First-principles data

r²SCAN+rVV10 run on Al₀.₆₁Sr₀.₂₅Ti₀.₁₄O₁.₄₅ glass (remark: a learned potential made the glass; this method failed its lab check; its conductivities tend to be low) finished: Allen-Feldman thermal conductivity at room temperature = 0.937 W/m·K, thermal diffusivity D at room temperature = 0.424 mm²/s
r²SCAN+rVV10 run on amorphous Hf51Ti27Si22 oxide (remark: a learned potential made the glass; this method failed its lab check; its conductivities tend to be low) finished: Allen-Feldman thermal conductivity at room temperature = 0.749 W/m·K, thermal diffusivity D at room temperature = 0.312 mm²/s
r²SCAN+rVV10 run on SiZrOx glass (Si:Zr = 75:25) (remark: a learned potential made the glass; this method failed its lab check; its conductivities tend to be low) finished: Allen-Feldman thermal conductivity at room temperature = 0.737 W/m·K, thermal diffusivity D at room temperature = 0.416 mm²/s
r²SCAN+rVV10 run on amorphous Sb25Ge11Se64 (remark: a learned potential made the glass; this method failed its lab check; its conductivities tend to be low) finished: Allen-Feldman thermal conductivity at room temperature = 0.152 W/m·K, thermal diffusivity D at room temperature = 0.117 mm²/s
r²SCAN+rVV10 run on Se₀.₆₄Ge₀.₁₉Sb₀.₁₇ glass (remark: a learned potential made the glass; this method failed its lab check; its conductivities tend to be low) finished: Allen-Feldman thermal conductivity at room temperature = 0.139 W/m·K, thermal diffusivity D at room temperature = 0.109 mm²/s
r²SCAN+rVV10 run on Se₀.₆₃Sb₀.₂₃Ge₀.₁₄ glass (remark: a learned potential made the glass; this method failed its lab check; its conductivities tend to be low) finished: Allen-Feldman thermal conductivity at room temperature = 0.146 W/m·K, thermal diffusivity D at room temperature = 0.114 mm²/s
r²SCAN+rVV10 run on amorphous Zr50Ti30Pb20 oxide (remark: a learned potential made the glass; this method failed its lab check; its conductivities tend to be low) finished: Allen-Feldman thermal conductivity at room temperature = 0.818 W/m·K, thermal diffusivity D at room temperature = 0.347 mm²/s
r²SCAN+rVV10 run on Se₀.₆₆As₀.₂₃Ge₀.₁₁ glass (remark: a learned potential made the glass; this method failed its lab check; its conductivities tend to be low) finished: Allen-Feldman thermal conductivity at room temperature = 0.142 W/m·K, thermal diffusivity D at room temperature = 0.108 mm²/s
r²SCAN+rVV10 run on Si₀.₆₈Al₀.₃₂O₁.₈₄ glass (remark: a learned potential made the glass; this method failed its lab check; its conductivities tend to be low) finished: Allen-Feldman thermal conductivity at room temperature = 0.908 W/m·K, thermal diffusivity D at room temperature = 0.518 mm²/s
r²SCAN+rVV10 run on amorphous Si41B29Ca16Y14 oxide (remark: a learned potential made the glass; this method failed its lab check; its conductivities tend to be low) finished: Allen-Feldman thermal conductivity at room temperature = 0.713 W/m·K, thermal diffusivity D at room temperature = 0.366 mm²/s
r²SCAN+rVV10 run on amorphous Ge31Sb23Se25Te21 (remark: a learned potential made the glass; this method failed its lab check; its conductivities tend to be low) finished: Allen-Feldman thermal conductivity at room temperature = 0.168 W/m·K, thermal diffusivity D at room temperature = 0.126 mm²/s
r²SCAN+rVV10 run on amorphous As33Te67 (remark: a learned potential made the glass; this method failed its lab check; its conductivities tend to be low) finished: Allen-Feldman thermal conductivity at room temperature = 0.137 W/m·K, thermal diffusivity D at room temperature = 0.115 mm²/s